## CaCu2GaGe [Imm2]
optB88-vdW results
remark: doubtful: it includes the strain energy of another functional's geometry
E_form: -0.32 eV/atom

## WGe2 [I4/mmm]
GGA-PBEsol results
E_form: -0.03 eV/atom

## Mn3Ni [I4/mmm]
PET-OMat-S (machine-learned potential) results
E_form: -0.04 eV/atom

## Sr4Al5Ga [Amm2]
BLYP results
remark: doubtful: it includes the strain energy of another functional's geometry
E_form: -0.47 eV/atom

## MoW2FeS4 [P-1]
r²SCAN results
E_form: -0.58 eV/atom

## SnPbSi6C4Ge4 [Amm2]
GGA-PBEsol results
E_form: 0.34 eV/atom

## Ba3In2Ge4 [C2/m]
PBEsol+D3 results
remark: doubtful: it includes the strain energy of another functional's geometry
E_form: -0.55 eV/atom

## MgZrSc5Sn [Amm2]
HSE results
E_form: -0.21 eV/atom

## Hf2MoSi2 [P4/mbm]
r²SCAN results
E_form: -0.82 eV/atom

## VSn2TaTe8 [P2/m]
PET-OMat-S (machine-learned potential) results
remark: doubtful: it includes the strain energy of another functional's geometry
E_form: -0.21 eV/atom

## Cs3KLi2Sb2 [Pm]
HSE results
E_form: -0.53 eV/atom

## Li9Sb2As [Immm]
PBEsol+D3(BJ) results
E_form: -0.72 eV/atom

## Ta2TiNb3Pt2 [C2]
r²SCAN results
E_form: -0.53 eV/atom

## AgZn2BO4 [I-42m]
GGA-PBEsol results
E_form: -1.53 eV/atom

## CsO3 [P21/c]
r²SCAN results
remark: doubtful: it includes the strain energy of another functional's geometry
E_form: -0.61 eV/atom

## V4MoSn [Amm2]
r²SCAN results
E_form: -0.07 eV/atom